Computed values

DFT-r2SCAN run on Pt5Ga (space group Cmmm) (remark: metallic, and in good metals electrons carry most of the heat) finished: bulk over shear modulus = 3.89, longitudinal sound speed = 4.18 km/s, transverse sound speed = 1.83 km/s, mean sound speed = 2.06 km/s, Debye temperature = 249 K, minimum lattice thermal conductivity = 0.71 W/(m K)
DFT-r2SCAN run on monoclinic Pd6Cu2Ge (space group C2/m) finished: unscreened plasma energy of free electrons = 4.23 eV, least unscreened plasma energy over polarisations = 3.67 eV, plasmonic quality −ε1/ε2 at 633 nm = 0.63, sunlight absorbed by an opaque piece = 32 %, daylight through a 10 nm film = 25 %, width of hyperbolic range = 0.00 eV
r2SCAN shifted to the HSE06 gap run on monoclinic Li3Mg2TaO6 (space group C2/m) finished: refractive index at 589 nm (nearly perpendicular to the ab plane) = 1.84, refractive index at 589 nm (along b) = 1.88, refractive index at 589 nm (at 3° from a) = 1.89
r2SCAN+U+rVV10 run on tetragonal Rb2NiBr2Cl4 (space group I4/mmm) finished: electrons per atom (filled shells, Cl 3p) = 5.5, band centre from the valence band top (filled shells, Cl 3p) = -2.09 eV